Computed values

crystal & case & theory & remark & threshold recoil energy [eV] & ratio of the recoil energy threshold to the removal energy with atoms held fixed \\
\hline
4H-SiC(000-1), with one H on each top C atom & recoil ejection of CH from the surface, T = 0 K, supercell area 0.98 nm², outward normal recoil of the whole CH species, with its C atom 1.10 Å deeper than the topmost atom and 3 C–Si bonds to the surface & r²SCAN molecular dynamics & not checked against measurements; the threshold for a recoil of one of its atoms alone could be quite different & 11.8 & 1.12 \\